{"formula": "SrCa2P2", "sg": "No. 62", "xc": "HSE06 hybrid DFT", "theoretical VBM–CBM gap [eV]": 1.73}
{"formula": "PdCrW2O8", "sg": "No. 65", "xc": "r2SCAN meta-GGA", "theoretical VBM–CBM gap [eV]": 0.00}